| Crystal | Space group | Case | Functional | Result |
|---|---|---|---|---|
| TaTi2O6 | P-31m | P-31m order with 33% unlike pairs | MGGAC | density of states within about 0.4 eV of the Fermi level 0.393 states/eV per atom; spin polarisation near the Fermi level 63.15 %; largest spin moment on one atom 0.442 μB |
| GaPt4SnY4 | P4/mnc | - | GGA-PBEsol | density of states within about 0.4 eV of the Fermi level 0.558 states/eV per atom; energy relative to the P4/m order -3.036 meV/atom |
| GaRhZr4 | P4/mcc | - | vdW-DF | density of states within about 0.4 eV of the Fermi level 1.230 states/eV per atom |
| Pt3Se8Ta | C2/m | - | rVV10 | density of states within about 0.4 eV of the Fermi level 0.345 states/eV per atom |
| Co2GdGe2 | I4/mmm | - | LDA | density of states within about 0.4 eV of the Fermi level 0.798 states/eV per atom; largest spin moment on one atom 6.918 μB |
| CrMn6Ti5 | Immm | at 7.5 GPa | GGA-PBEsol | density of states within about 0.4 eV of the Fermi level 0.887 states/eV per atom |
| Ge2HfPt4Si2Zr2 | Immm | - | LDA | density of states within about 0.4 eV of the Fermi level 0.332 states/eV per atom |
| PtTiNb2S8 | P3m1 | at 1.5 GPa | GFN1-xTB (tight binding) | density of states within about 0.4 eV of the Fermi level 0.912 states/eV per atom |
| S4Se2VW2 | P3m1 | no spin | r2SCAN+D3(BJ) | density of states within about 0.4 eV of the Fermi level 0.261 states/eV per atom |
| FeGe2Sc2Zn4 | I4/mmm | spins ferromagnetic | r²SCAN | density of states within about 0.4 eV of the Fermi level 0.340 states/eV per atom; spin polarisation near the Fermi level -13.59 %; largest spin moment on one atom 2.559 μB |
| Ge6HfNi6 | P6/mmm | +1.5% biaxial strain in the (0001) plane | GAM | density of states within about 0.4 eV of the Fermi level 0.580 states/eV per atom; energy relative to the unstrained cell 5.792 meV/atom; mean in-plane stress, positive in tension 4.887 GPa |
| IrMo2NiSi2 | F-43m | - | GGA-PBEsol | density of states within about 0.4 eV of the Fermi level 0.954 states/eV per atom |
| GeMnTe3 | R-3 | spins alternating (0001) planes | rev-vdW-DF2 | density of states within about 0.4 eV of the Fermi level 0.682 states/eV per atom; largest spin moment on one atom 3.214 μB; energy relative to the ferromagnetic start 59.81 meV per Mn atom |
| YPtSiGe | C2/m | - | GGA-PBEsol | density of states within about 0.4 eV of the Fermi level 0.322 states/eV per atom |
| Hf3O11Sr4Ti | Pm | - | r²SCAN | density of states within about 0.4 eV of the Fermi level 0.153 states/eV per atom |
| Co4AlB | I422 | spins 120° spiral | LDA | density of states within about 0.4 eV of the Fermi level 1.450 states/eV per atom; largest spin moment on one atom 0.610 μB; energy relative to the parallel start 54.72 meV per Co atom |